formula  symmetry  system  theory  remark  result
nitrogen-on-oxygen substitutional defect in amorphous indium-gallium-zinc oxide (In:Ga:Zn molar ratio of 1:1:4)  -  at an O site originally bonded to Zn at 1.87 Å, Zn at 1.92 Å, Zn at 1.93 Å, In at 2.24 Å  DFT (r2SCAN)  a learned potential made the glass; not checked against measurements, and a related check on crystals missed; a single hole may be bound too weakly; one site in one model; in a larger cell the conduction band may take its electrons  transition level below conduction band (0/-1) 0.29 eV; transition level above valence band (0/-1) 0.87 eV
W at the Σ3 (112)[1-10] symmetric tilt grain boundary in bcc Mo  -  one solute atom per 0.73 nm²  DFT (r2SCAN)  this method missed its lab check  segregation energy from a substitutional site in bulk Mo (negative if bound) (most stable site) 0.01 eV
amorphous Ga2O3  -  O atom (bonded to 3 Ga; 3.22 Å from the defect) at an O vacancy holding two H (charge +2; as one H on metal and a hydroxyl; the missing O was bonded to 3 Ga; nearest metals Ga at 1.8 Å, Ga at 1.9 Å, Ga at 2.2 Å, Ga at 2.8 Å and Ga at 2.9 Å)  HSE06 on r2SCAN geometries  such values missed their lab check; a learned potential made the glass  quadrupole coupling C_Q of ¹⁷O 5.29 MHz
a-Si3N4 with 4.3 NH2/nm² and 4.3 NH/nm²  -  reaction [C2H3O2]* + Ru(cymene)(chd) → [C2H3O2]Ru(cymene)* + chd (Ru(cymene)(chd) = (1,3-cyclohexadiene)(p-cymene)ruthenium) at a full inhibitor layer of acetic acid (bound by AcOH + NH2* → C2H3O2* + NH3; 4.3 per nm²), 1.16 nm² cell, gas at 10 Pa  transition-state theory on optB88-vdW//r2SCAN+rVV10  not checked against measurements; from a constrained structure, not a true saddle; its edge-sharing tetrahedra may be unusually reactive; one patch of a glass that a learned potential made; the slab has a lower form; the true top may be higher; with estimated vibrations  log10 of the net rate per site in s⁻¹, ignoring competing reactions (150 °C) -26.7; log10 of the net rate per site in s⁻¹, ignoring competing reactions (250 °C) -21.8; log10 of the net rate per site in s⁻¹, ignoring competing reactions (350 °C) -18.4
the aqueous cleavage of the Si-Si bond of Si(OH)2-Si on an edge of a ten-atom cage cut from silicon and capped with H, as on a (100) face (a cluster model of silicon) by HF2⁻  -  3 further explicit waters, etchant at 1 mol/L, associative path  PBE0-D3(BJ)/SMD//B3LYP-D4  this method missed its lab check  Gibbs energy of the reactant complex relative to the separated reactants (25 °C) 4.9 kJ/mol; Gibbs energy of the first transition state relative to the separated reactants (Si-F forms and H transfer, 25 °C) 54.0 kJ/mol; Gibbs energy of the first intermediate relative to the separated reactants (adduct, 25 °C) 35.3 kJ/mol; Gibbs energy of the second transition state relative to the separated reactants (Si-Si breaks, 25 °C) 38.3 kJ/mol; Gibbs energy of the second intermediate relative to the separated reactants (with the bond broken and a new group on the center, 25 °C) 25.1 kJ/mol; Gibbs energy of the third transition state relative to the separated reactants (3 H transfers, 25 °C) 30.2 kJ/mol
unpassivated (010)-oriented NiSi (Pnma axes, with b the smallest lattice constant)  -  reaction [C6H5N]H* + HfCl4 → [C6H5N]HfCl3* + HCl at a full inhibitor layer of aniline (bound by aniline → C6H6N* + H*; 2.7 per nm²), 1.13 nm² cell  optB88-vdW//r2SCAN+rVV10  not checked against measurements; other bonds change too; the slab has a lower form  reaction energy (from the separated reactants to the separated products) 0.03 eV
monoanion [WO2F2(OH)(H2O)]⁻ in water solution  -  octahedral, singlet  ωB97M-V/SMD//B3LYP-D4 with 12 explicit outer waters  -  total intrinsic atomic orbital charge on the outer waters -0.09 e
bixbyite indium oxide  -  Mo substitutional on In, on the In site with 6 O neighbours at a mean 2.19 Å, net spin 1 μB at charge +2 and 2 μB at charge +1, in a metastable form at charge +2  DFT (r2SCAN)  the host also self-traps holes; such values missed their lab check  emission width at 0 K (hole capture at charge +1) 0.49 eV
amorphous HfO2 with 6.7 OH per nm²  -  reaction O-H* + HfCl4 → O-HfCl3* + HCl at a full inhibitor layer of bis(dimethylamino)dimethylsilane (bound by SiMe2(NMe2)2 + H* → SiC4H12N* + C2H7N; 1.7 per nm²), less one molecule per cell,, 1.19 nm² cell  rev-vdW-DF2//r2SCAN+rVV10  not checked against measurements; one patch of a glass that a learned potential made  reaction energy (from the separated reactants to the separated products) -1.01 eV
OsOCl3 + Cl channel of gas-phase OsOCl4 dissociation  -  -  B2GP-PLYP-D3(BJ)//ωB97X-D3(BJ)  not checked against measurements  bond dissociation energy at 0 K 2.52 eV
Si2N2O  -  recoiling O atom, sinoite structure, axes c < b < a, bonded to 2 Si, 200-atom cell at 0 K, kicked along [-0.25 0.08 -1], 75° from pointing at a bonded neighbour, on a line that passes 0.5 Å from the Si atom 4.8 Å ahead, one trajectory after a recoil of 10.9 eV  r2SCAN molecular dynamics  -  distance of the struck atom from its site (at 28.46 fs) 2.09 Å; distance of the struck atom from its site (at 43.97 fs) 2.42 Å; distance of the struck atom from its site (at 61.51 fs) 2.53 Å; distance of the struck atom from its site (at 93.09 fs) 2.55 Å; distance of the struck atom from its site (at 138.7 fs) 2.32 Å; distance of the struck atom from its site (at 208.87 fs) 2.23 Å
P21/c monoclinic HfO2 doped with Ce on 6.25% of cation sites, dopants filling adjacent cation planes in turn, planes normal to b of the polar phase  -  stress-free, Hf30Ce2O64 cell  DFT (r2SCAN)  -  shortest edge of the pseudocubic cell 5.145 Å; middle edge of the pseudocubic cell 5.204 Å; longest edge of the pseudocubic cell 5.317 Å
amorphous indium gallium zinc oxide with an atomic ratio of In:Ga:Zn = 1:3:6  -  O atom (neighbours Ga at 1.90 Å (which has 4 O), Zn at 1.99 Å (4 O), Zn at 2.02 Å (4 O), Zn at 2.10 Å (5 O)), defect-free, quenched sample 4, 1 eV broadening, energy scale calibrated to ZnO's measured peak  r2SCAN with a full core hole  not checked against measurements; a learned potential made the glass  peak cross-section of the O K-edge absorption (1st of 3 peaks) 1.06 Mb; peak cross-section of the O K-edge absorption (2nd of 3 peaks) 0.92 Mb; peak cross-section of the O K-edge absorption (3rd of 3 peaks) 0.46 Mb
gas-phase reaction GeMe4 → GeMe3 + Me  -  -  a collision-limit estimate on ωB97M(2)//PBE0-D3(BJ)  not checked against measurements  log10 of an upper bound on the high-pressure rate constant in s⁻¹ (200 °C) -18.9; log10 of an upper bound on the high-pressure rate constant in s⁻¹ (300 °C) -12.3; log10 of an upper bound on the high-pressure rate constant in s⁻¹ (400 °C) -7.7
beta-ZrF4 (-111)  -  reaction Zr(hfac)3* + F* + Hhfac(g) → Zr(hfac)4* + HF(g) at a top Zr atom (originally bonded to 6 F), 1.80 nm² cell  HSE06-D3(BJ)//r2SCAN+rVV10  not checked against measurements; a state may be metastable; crowded by its periodic images  reaction energy of the ligand's uptake 0.75 eV
bare Ru(0001)  -  C atom (in C10H10ClHf; bonded to H, 2 C and Hf, and to Ru of the surface; one of 2 alike) of reacted HfCp2Cl2 (split into C10H10ClHf (on Ru) and Cl (on Ru)), coverage 0.99 per nm²  r2SCAN ΔSCF on r2SCAN+rVV10 geometries  its lab check passed, but had no case like this; other products may be lower  core-level C 1s binding energy (from the Fermi level, calibrated to one measured line) 284.60 eV
aqueous GeH2(OH)-SnH3 + F⁻ reaction (Ge–Sn cleavage, GeSn cluster model)  -  3 further explicit waters, etchant at 1 mol/L, direct path with no adduct  ωB97M-V/SMD//B3LYP-D4  this method missed its lab check  electronic energy of the reactant complex relative to the separated reactants -41.8 kJ/mol; electronic energy of the first transition state relative to the separated reactants (Ge-F forms and Ge-Sn breaks) 49.4 kJ/mol; electronic energy of the intermediate relative to the separated reactants (with the bond broken and a new group on the center) 15.8 kJ/mol; electronic energy of the second transition state relative to the separated reactants (Ge-O forms and H transfer) 73.9 kJ/mol; electronic energy of the product complex relative to the separated reactants -8.4 kJ/mol
P21/c monoclinic phase of ZrO2 with In dopants at 6.25% of cation sites and charge-neutralizing O vacancies at 1.56% of sites  -  stress-free, one quasi-random Zr30In2O63 cell  DFT-PBEsol  not checked against measurements  energy relative to the polar Pca21 phase -48.5 meV per formula unit
ZrAl  Cmcm  off-center C on Al's site  RPBE  not checked against measurements  formation energy relative to that of C's most stable site (extreme Zr-rich limit, where a native defect costs no energy) 1.40 eV; formation energy relative to that of C's most stable site (extreme Al-rich limit, where a native defect costs no energy) 2.58 eV; formation energy relative to that of C's most stable site (chemical potentials midway between their two extremes) 1.99 eV
amorphous InGaZnO4 of low density (5.53 g/cm³)  -  O atom (bonded to 3 In at 2.06 to 2.23 Å), defect-free, quenched sample 7  HSE06 on r2SCAN geometries  such values missed their lab check; a learned potential made the glass  quadrupole coupling C_Q of ¹⁷O 4.77 MHz
gas-phase oxidative addition Rh(C2H4)Cp + NH3 → RhH(C2H4)(NH2)Cp  -  -  CCSD(T)//ωB97X-D3(BJ)  the same calculation in ωB97M-V missed its lab check on transition metals' reaction enthalpies  reaction enthalpy at 298 K -16.9 kJ/mol
amorphous In-Zn mixed oxide with a molar In-to-Zn ratio of 1:5  -  Zn atom (bonded to 4 O; 3.65 Å from the defect) at an O vacancy (charge +2; the missing O was bonded to 3 In; nearest metals In at 2.1 Å, In at 2.3 Å, In at 2.9 Å, Zn at 2.9 Å and Zn at 3.1 Å)  LAK on r2SCAN geometries  such values missed their lab check; a learned potential made the glass; includes a lasting rearrangement of the glass; the sign means little, as η is near 1  quadrupole coupling C_Q of ⁶⁷Zn 22.4 MHz
In DB (neighbors: 2 P, 1 O) near the Al2O3/InP(001) interface (In-terminated InP)  -  0.5 Å into the InP from interface 1, the upper cation-terminated (001) face of InP against Al2O3, total charge +1, reaction: In-H + H on an anion → bare In + H2  hybrid DFT (HSE06)  one path at one site in one model; an end point may not be fully relaxed; not checked against measurements  energy of the initial state relative to the neutral dangling bond alone, H2 in the gas and a hole at the valence edge of InP -1.74 eV; energy of the final state relative to the neutral dangling bond alone, H2 in the gas and a hole at the valence edge of InP -1.48 eV
rutile tin dioxide  P42/mnm, No. 136  Ru interstitial  DFT (r2SCAN)  -  Bader charge of the Ru atom (defect charge +4) 1.75 e; Bader charge of the Ru atom (defect charge +3) 1.39 e; Bader charge of the Ru atom (defect charge +2) 0.99 e